DFT results

At the HSE06 level, Y2Te2Se (space group #166) shows a calculated smallest valence-to-conduction band separation at the same k-point of 2.00 eV.

At the HSE06 level, Ba2CoTaSe6 (barium cobalt tantalum selenide) (space group #12) shows a calculated smallest valence-to-conduction band separation at the same k-point of 0.76 eV.

According to HSE06, CsCO (space group #139) has a calculated smallest valence-to-conduction band separation at the same k-point of 3.68 eV.

According to r2SCAN+rVV10, NaMnCd3P3 (sodium manganese cadmium phosphide) (space group #160) has a calculated smallest valence-to-conduction band separation at the same k-point of 0.13 eV.